Within PBEsol, AgAl3CoCu (space group I4/mmm, #139) is found to have a bulk modulus of 139 GPa.

Within HSE06, B2O6TlY (space group R-3, #148) is found to have a volume of 12 Å³/atom.